crystal; space group; case; theory; bulk modulus [GPa]
trigonal Ta2Nb2CN; No. 156; -; PET-OMAD-S (machine-learned potential); 227
cubic Sc4Cu3Ag; No. 229; -; PET-OMAD-S (machine-learned potential); 90
rhombohedral LiInS2; No. 160; -; PET-OMat-S (machine-learned potential); 32
hexagonal TaRhRu; No. 194; -; PBEsol; 276
rhombohedral Ca2PBr; No. 166; with the lattice vectors of Ca2PI; PET-OMAD-S (machine-learned potential); 25
tetragonal KMgAgTe2; No. 119; -; PET-OMat-S (machine-learned potential); 20
ZrNbSi2Sb2; P4mm; -; PET-OMat-S (machine-learned potential); 114
cubic ZrRhAs; No. 216; -; PBEsol; 163
tetragonal Tl2PtBr5F; No. 107; -; PBEsol; 18
rhombohedral MgSnCl6; No. 148; -; r²SCAN; 29
orthorhombic Mo4Ir3Pt; No. 35; -; PET-OMat-S (machine-learned potential); 291
tetragonal Co2WSi3; No. 115; -; HSE06; 225